With r2SCAN, we obtain for tetragonal calcium lanthanum iron arsenide Ca3LaFe8As8 [P4/mmm] a compression modulus of 68 GPa. Calculations on hexagonal Cs3Bi7O9Te3 [P63] with r2SCAN yield a compression modulus of 19 GPa. With r2SCAN+rVV10, we obtain for monoclinic Ge30Sb7 [P2/m] a compression modulus of 54 GPa. Calculations on monoclinic zinc sulfide Zn24S23 [Pm] with LDA yield a compression modulus of 82 GPa. Calculations on Zr5ZnSb2 [Pnma] with r2SCAN+rVV10 yield a compression modulus of 117 GPa. With r2SCAN+rVV10, we obtain for rhombohedral magnesium indium telluride MgIn2Te3 [R3m] a compression modulus of 34 GPa. With r2SCAN, we obtain for orthorhombic Ag2GeO3 [Pbcm] a compression modulus of 56 GPa. Calculations on triclinic titanium nitride Ti16N17 [P-1] with r2SCAN+rVV10 yield a compression modulus of 288 GPa.